Simulation summary

Compound  Symmetry  System  Method  Density of states within about 0.2 eV of the Fermi level [states/eV per atom]
Mg$_{6}$AuGa  -  (100)-oriented slab, approximately 7 Å in thickness, {110}-oriented in the parent tetragonal frame, cadmium in place of the outermost magnesium  PBEsol  0.342
CoNiW2P4  P-3m1  (11-20) surface, 8.2 Å film  PBEsol  0.585